{"compound": "uranium diarsenide", "space_group": "#129", "system": "(100) surface, 3.9 Å film", "method": "LDA", "net magnetization [μB per atom]": 0.0}
{"compound": "CrIr₂Rh", "space_group": "#139", "system": "(100) surface, 3.8 Å film", "method": "GGA-PBEsol", "remark": "doubtful", "net magnetization [μB per atom]": 0.0}
{"compound": "CoK₂Pd₂S₄", "space_group": "#69", "system": "(110) surface, 7.9 Å film", "method": "GGA-PBEsol", "net magnetization [μB per atom]": 0.3}
{"compound": "Co₅Ir₇", "space_group": "#65", "method": "AM05", "net magnetization [μB per atom]": 0.5}
{"compound": "Cr₂Mg₂O₇", "system": "(110)-oriented film, about 15 Å thick (on the ordered crystal's own axes), with Se for the outermost O", "method": "HISS", "net magnetization [μB per atom]": 0.3}
{"compound": "CrFI₃Tl₂", "space_group": "#71", "method": "r²SCAN", "net magnetization [μB per atom]": 0.6}
{"compound": "ClH₄IO₂V", "space_group": "#8", "method": "LDA+U", "remark": "not the ground state", "net magnetization [μB per atom]": 0.3}
{"compound": "L21 Au₂DyIn", "method": "HISS", "net magnetization [μB per atom]": 1.3}
{"compound": "Co₂Ge₂Pd", "space_group": "#127", "system": "(100) surface, 13.6 Å film", "method": "r²SCAN", "remark": "doubtful", "net magnetization [μB per atom]": 0.2}
{"compound": "CaCrF₅", "space_group": "#15", "method": "PBEsol+U", "net magnetization [μB per atom]": 0.4}
{"compound": "Sc6MnZnN2", "space_group": "R32", "method": "WC", "net magnetization [μB per atom]": 0.3}
{"compound": "Mn₃Si₄", "space_group": "#139", "system": "(001) surface, 9.2 Å film", "method": "HSE06", "net magnetization [μB per atom]": 0.2}
{"compound": "GaMn₂Mo", "space_group": "#225", "system": "(110) surface, 6.2 Å film", "method": "GGA-PBEsol", "net magnetization [μB per atom]": 0.7}
{"compound": "Co₂Rh₃Ru", "space_group": "#156", "system": "(112̄0) surface, 5.3 Å film", "method": "HSE06", "net magnetization [μB per atom]": 1.6}
{"compound": "Bi₂F₈Fe", "space_group": "#12", "system": "(010) surface, 11.0 Å film", "method": "HLE16", "net magnetization [μB per atom]": 0.4}
{"compound": "MnMoV₂", "space_group": "#225", "system": "(110) surface, 6.2 Å film", "method": "PBEsol+SOC", "net magnetization [μB per atom]": 0.2}